Computed values

Calculations on ZnMg3O4 (Cm, #8) with MS-PBEl yield a calculated minimum direct band gap of 2.956 eV. Calculations on the (110) silver aluminum oxide surface (I-42d, #122) (7.0 Å thin film) with TASK yield a calculated minimum direct band gap of 2.685 eV. With DFT-HSE06, we obtain for the (100) surface of NaLiSeO4 (I-4) (7.9 Å film) a calculated minimum direct band gap of 5.947 eV. Calculations on the (110) ZnInScSe3 surface (Cmcm, #63) (3.7 Å thin film) with HISS yield a calculated minimum direct band gap of 2.548 eV.